DFT results

the rock-salt TiC(001) / bcc Mo(110) junction, listed from the bottom up, matched at 5:7 surface cells, strained by up to 1.5%, each crystal's close-packed rows turned from the last one's by 9° | r²SCAN (remark: an idealized interface) | interlayer spacing (between the lower TiC and the upper Mo) 2.15 Å | shortest C-Mo nearest-neighbor distance across the Mo-on-TiC interface 2.10 Å | shortest Ti-Mo nearest-neighbor distance across the Mo-on-TiC interface 2.60 Å